First-principles data

single Ru atom adsorbed on a pseudomorphic Co bilayer on Cu(111) by transition-state theory on PBEsol (remark: not checked against measurements; the added element's arrangement is assumed; only a scale, as the barrier is under 3 kT) → rate per path of hopping in the easiest direction (250 °C) 1.6e+11 s⁻¹, rate per path of hopping in the easiest direction (400 °C) 2.9e+11 s⁻¹
P6_3mc AlN, (0001) film at +2% biaxial strain, single domain by DFT-r2SCAN (remark: not checked against measurements) → piezoelectric constant d33,f of a clamped film (along its normal) 5.70 pm/V